Within optB88-vdW, monoclinic CaMgNbN3 (space group C2, monoclinic) (remark: doubtful: the cell and its end members may not have kept one structure) is found to have an energy of mixing ΔE_mix (reference states: Ca2NbN3 and Mg2NbN3, both in space group C2/c) of 58.79 meV/atom.